DFT results

[r2SCAN] BaPdO3 (space group Pm-3m): misfit strain for the best symmetry-preserving match to SrTiO3(001) = 3.7 %, minimum matching area on SrTiO3(001) within 2% lattice mismatch = 153 Å², ε_misfit for the best simple lattice match to SrTiO3(001) without symmetry breaking = 3.73 %, misfit strain for the best simple lattice match to SrTiO3(001) = 3.7 %